DFT results

## MnIrB4 in Pmm2, (110) surface, 9.7 Å film
PBEsol results
remark: doubtful
near-Fermi-level density of states (DOS, window half-width ≈ 0.2 eV): 0.400 states/eV per atom

## Ni4GeSi3 in R3
LDA results
near-Fermi-level density of states (DOS, window half-width ≈ 0.4 eV): 0.366 states/eV per atom